According to PET-OMat-S (machine-learned potential), InGaNSb (R3m) has a C44 of 20.05 GPa. At the MS2 level, anti-CdCl2-type Cs2O (R-3m) shows a directionally averaged hole effective mass (harmonic mean) of 2.613 m_e. At the DFT (LDA) level, cubic KBaSnNbO₆ (No. 216) shows a computed min. direct gap of 3.151 eV. At the CHGNet 0.3.0 (machine-learned potential) level, cubic LuIn₃ (No. 221) shows a longitudinal sound speed in the polycrystalline material of 2.716 km/s, a v_t (polycrystal) of 0.791 km/s and a Debye temperature Θ_D from the average sound velocity of 92.54 K. Experiment gives LuIn3 (Pm-3m) a Debye temperature of 151 K (AuCu3 type, single crystal, Bloch-Grüneisen fit to resistivity).